First-principles data

crystal	system	theory	remark	result
bilayer of MoSiGeN4 (N-Ge-N-Mo-N-Si-N from the bottom) on MoSi2N4 midway between AbBcBbA BaAcAaB and AbBcBbA CbBaBbC stacking	sites labeled bottom to top, uppercase for anions and lowercase for cations, strained to the same lattice parameter	rev-vdW-DF2	not checked against measurements	energy relative to AbBcBbA BaAcAaB stacking 29.35 meV per unit cell; interlayer spacing between the facing atomic planes 3.036 Å; electrostatic potential step (vacuum above minus below) 578.5 mV
bilayer of WSiGeN4 (N-Si-N-W-N-Ge-N from the bottom) on WSiGeN4 (N-Ge-N-W-N-Si-N from the bottom) in AbBcBbA CbBaBbC stacking	stacking listed bottom to top, anions in uppercase	r2SCAN+rVV10	not checked against measurements	energy relative to AbBcBbA BaAcAaB stacking 50.31 meV per unit cell; interlayer spacing between the facing atomic planes 3.123 Å; interlayer shear mode of rigid layers 7.6 cm-1; interlayer breathing mode of rigid layers 25.1 cm-1